Computed values

compound & symmetry & method & remark & result \\
\hline
Ca1 Ni1 Rh1 Si2 & I-4m2 & HSE06 & doubtful: it includes the strain energy of another functional's geometry & formation energy -0.8 eV/atom \\
Fe4 Ni1 & R-3m & SOGGA & - & density of states within about 0.2 eV of the Fermi level 1.117 states/eV per atom; spin polarisation near the Fermi level -68.69 %; largest spin moment on one atom 2.574 μB \\